Simulation summary

crystal	functional	remark	excess migration barrier over bulk for the easiest direction [eV]	migration barrier in the easiest direction minus the bulk's, plus the segregation energy [eV]
diffusion of the pair of substitutional Si and a vacancy on Ta sites along the (11-21) twin boundary in WC-type TaN	DFT (PBEsol)	not checked against measurements; not relaxed in its magnetic state	-0.64	-3.34